DFT results

We ran r2SCAN+rVV10 on the reaction Al* + 3 F* + THF(g) → Al vacancy + AlF3(THF)(g) at a top Al atom (originally bonded to 5 F) on five-coordinate site of α-AlF3(01-12) (1.92 nm² supercell) (remark: not checked against measurements) and found that its overall reaction energy, normalised to the number of atoms removed is 3.88 eV.
When the reaction Al* + 3 F* + CH4(g) → Al vacancy + AlF2(CH3)(g) + HF(g) at a top Al atom (originally bonded to 4 F and 2 O) on AlOF in the amorphous phase (for a reconstructed variant of the surface, lateral cell area 1.39 nm²) is calculated with ωB97M-V//r2SCAN+rVV10 (remark: r2SCAN+rVV10 missed its lab check on which materials etch; one site of one small amorphous model), the overall reaction energy, normalised to the number of atoms removed is 7.09 eV.